Simulation summary

Compound  Symmetry  Functional  Remark  Formation energy per atom [eV atom⁻¹]
Co1 Cu3 Sn6  P2₁/c  DFT (PBEsol)  -  0.00
ordered NbW₀.₅Mo₀.₅  P4/mmm  HSE06 hybrid DFT  doubtful: it includes the strain energy of another functional's geometry  -0.09
Ag1 Au5 Sb4 Sn4  P1̄  DFT (PBEsol)  -  -0.11
Ba1 Sr2 Te3  C2/c  HSE06 hybrid DFT  -  -1.98